{"formula": "amorphous multicomponent oxide with In, Ga and Zn cations in a mole ratio of 1:2:1", "case": "O atom (bonded to 2 Ga and 1 Zn; 2.92 Å from the defect) at an O vacancy (charge 0; the missing O was bonded to 2 Ga and 2 Zn; nearest metals Ga at 1.3 Å, Zn at 1.8 Å, Zn at 2.0 Å, Ga at 2.4 Å and Ga at 3.2 Å)", "xc": "LAK on r²SCAN geometries", "remark": "such values missed their lab check; a learned potential made the glass; includes a lasting rearrangement of the glass", "oxygen-17 quadrupolar coupling C_Q [MHz]": 4.02}
{"formula": "amorphous multicomponent oxide with In, Ga and Zn cations in a mole ratio of 4:1:1", "case": "O atom (bonded to 2 In and 2 Ga; 2.78 Å from the defect) at an O vacancy with one H 4.0 Å away (charge -1; as H on metal; the missing O was bonded to 4 In; the metals nearest to the vacant site are In at 1.7 Å, In at 1.9 Å, In at 2.0 Å, Zn at 3.7 Å and Ga at 3.8 Å)", "xc": "LAK on r²SCAN geometries", "remark": "such values missed their lab check; a learned potential made the glass; metals trap two of the electrons, and in HSE06 such forms are almost never as stable as charge +1", "oxygen-17 quadrupolar coupling C_Q [MHz]": 3.88}
{"formula": "Ga-Zn-O in the amorphous phase (Ga:Zn at. ratio 1:2)", "case": "O atom (bonded to 2 Ga and 1 Zn; 3.06 Å from the defect) (the lower in coupling of 2 such) at interstitial H (charge +1; as a hydroxyl; nearest metals Zn at 2.4 Å, Zn at 2.5 Å, Ga at 2.6 Å, Zn at 2.7 Å and Ga at 3.4 Å)", "xc": "DFT-r2SCAN", "remark": "such values missed their lab check; a learned potential made the glass; includes a lasting rearrangement of the glass", "oxygen-17 quadrupolar coupling C_Q [MHz]": 4.19, "quadrupole asymmetry parameter η": 0.57}
{"formula": "amorphous multicomponent oxide with In, Ga and Zn cations in a mole ratio of 3:2:1", "case": "O atom (neighbours Ga at 1.83 Å (which has 4 O), Zn at 1.94 Å (4 O), In at 2.35 Å (6 O), In at 2.50 Å (6 O); 2.53 Å from the defect) at an O vacancy (charge +2; the missing O was bonded to 2 In and 1 Ga; nearest metals Ga at 2.3 Å, In at 2.5 Å, In at 2.6 Å, Zn at 2.9 Å and In at 3.1 Å)", "xc": "HSE06 on r²SCAN geometries", "remark": "such values missed their lab check; a learned potential made the glass", "oxygen-17 quadrupolar coupling C_Q [MHz]": -3.61, "quadrupole asymmetry parameter η": 0.37}
{"formula": "amorphous multicomponent oxide with In, Ga and Zn cations in a mole ratio of 2:1:3", "case": "O atom (bonded to 1 In and 3 Zn; 2.50 Å from the defect) at interstitial H (charge -1; as a hydroxyl; nearest metals Zn at 2.3 Å, In at 2.5 Å, Zn at 2.6 Å, In at 2.8 Å and In at 2.8 Å)", "xc": "LAK on r²SCAN geometries", "remark": "such values missed their lab check; a learned potential made the glass; it may ionize in a larger cell; metals trap two of the electrons, and in HSE06 such forms are almost never as stable as charge +1", "oxygen-17 quadrupolar coupling C_Q [MHz]": 2.47}
{"formula": "amorphous In-Ga oxide (In:Ga = 1:1)", "case": "O atom (bonded to 3 In and 1 Ga; 3.97 Å from the defect) at interstitial H (charge +1; as a hydroxyl; nearest metals In at 2.5 Å, Ga at 2.7 Å, In at 2.7 Å, In at 2.8 Å and Ga at 2.9 Å)", "xc": "HSE06 on r²SCAN geometries", "remark": "such values missed their lab check; a learned potential made the glass", "oxygen-17 quadrupolar coupling C_Q [MHz]": -2.68}
{"formula": "amorphous In-Ga-Zn oxide (In:Ga:Zn = 5:1:3)", "case": "O atom (bonded to 3 In at 2.06 to 2.13 Å), defect-free, quenched sample 6", "xc": "LAK on r²SCAN geometries", "remark": "such values missed their lab check; a learned potential made the glass", "oxygen-17 quadrupolar coupling C_Q [MHz]": 4.56}
{"formula": "amorphous In-Zn oxide (In:Zn = 2:1)", "case": "O atom (bonded to 2 In and 2 Zn; to 3 In and 1 Zn without the defect; 3.22 Å from the defect) at interstitial H (charge -1; as a hydroxyl; nearest metals Zn at 2.5 Å, In at 2.6 Å, In at 2.6 Å, Zn at 2.7 Å and In at 2.9 Å)", "xc": "DFT-r2SCAN", "remark": "such values missed their lab check; a learned potential made the glass; it may ionize in a larger cell; metals trap two of the electrons, and in HSE06 such forms are almost never as stable as charge +1; includes a lasting rearrangement of the glass", "oxygen-17 quadrupolar coupling C_Q [MHz]": 2.52, "quadrupole asymmetry parameter η": 0.87}